Task: estimate the r2SCAN result for the (12-1) surface of BiSc7In8Se16 in C2/m.
Answer: surface energy 0.34 J/m²

Q: What does r2SCAN give for Sn₂Zn₃Rh₂ in P6₃/mmc?
A: The bulk modulus is 125 GPa.

Task: estimate the r2SCAN result for In₄Ir₄Ba₃ in I4̄3m.
Answer: formation energy -0.43 eV per atom

Task: estimate the r2SCAN result for a (0 0 1) slab of orthorhombic Sr₂Si in Pnma (remark: on (001), C next to Sr, H to Si and Sr).
Answer: barrier to splitting adsorbed CH4 in r2SCAN 0.92 eV, barrier to splitting gaseous CH4 in r2SCAN 0.789 eV, energy of CH4's fragments side by side in r2SCAN -0.08 eV and transition-state energy for splitting CH4 in r2SCAN 0.79 eV

Q: What does HSEsol give for In5As3Se3 in Cm?
A: The calculated least direct gap is 0.96 eV, the density is 5.50 g/cm³ and the energy above competing phases is 18 meV/atom.

Task: estimate the r2SCAN result for Be2SnSiAs4 in I-4.
Answer: volume 20.6 Å³ per atom

Task: estimate the r2SCAN result for a (1 2 1) slab of Al₄Gd in Imma.
Answer: work function 4.04 eV

Q: What does HSE06 give for LiSr4B3N6 in Im-3m?
A: The calculated band gap is 3.22 eV.

Q: What does r2SCAN give for the (110) surface of MnGa2 in P4/mmm?
A: The work function is 3.86 eV.

Task: estimate the r2SCAN result for a neutral Cd vacancy in KCdAs in P63/mmc (Cd-rich).
Answer: formation energy 1.96 eV

Q: What does r2SCAN give for a (2 2 1) slab of GaTa₄Si in P4/mcc?
A: The surface energy is 2.83 J/m².

Q: What does r²SCAN+U give for W₅Li₇O₁₆ in P1̄?
A: The formation energy is -2.19 eV per atom.

Q: What does HSE06 give for In₂Ca₅Sb₆ in Pbam?
A: The calculated band gap is 0.65 eV.
Experimentally, it has a band gap of 0.64 eV (orthorhombic).

Q: What does r2SCAN give for Ta₁₅NiZn₈N₃₂ in C2?
A: The bulk modulus is 196 GPa.

Q: What does PET-MAD give for a (1 1 3̄) slab of Co₃HfSi₂ in C2/m?
A: The adsorption energy of whole H2O by a learned potential, which relaxed the structures is -1.10 eV.

Task: estimate the the study of adsorption in HSE06 (starting from r²SCAN's structures) result for a (1 1 0) slab of BiGa₈As₇ in F4̄3m (remark: on one of two sides that nearly tie).
Answer: adsorption energy of O by HSE06 1.16 eV, adsorption energy of S by HSE06 0.02 eV and adsorption energy of O less that of S by HSE06 1.14 eV

Q: What does r2SCAN give for Ta8Nb3W2 in P-1?
A: The adsorption energy of O by r2SCAN is -2.791 eV.

Q: What does r2SCAN give for the (100) surface of ScCu4Ag in F-43m?
A: The work function is 4.34 eV.

Q: What does G0W0 from r²SCAN (with r²SCAN's spin-orbit coupling added) give for Ti2SnO5 in Pmmn?
A: The calculated least direct gap by G0W0 with spin-orbit coupling is 3.63 eV and the calculated excess of the least direct gap over the band gap by G0W0 with spin-orbit coupling is 0.45 eV.

Q: What does r2SCAN give for IrSi2 in Fm-3m?
A: The share of the equilibrium shape on {100} is 0.0 %.

Task: estimate the r2SCAN result for Cu2MgO4 in I41/amd.
Answer: net magnetic moment 0.00 μB per atom

Task: estimate the r2SCAN result for a neutral N vacancy in Al₂VTi₄CN₂ in R3m.
Answer: change of the net moment by a vacancy 0.00 μB

Q: What does r²SCAN+rVV10, averaged at 300 K give for BeZn₂O₃ in Imm2?
A: The mean hole mass is 1.30 mₑ.

Task: estimate the r²SCAN+rVV10 result for the (001) surface of ZrSnF6 in P2/c.
Answer: surface energy 0.45 J/m²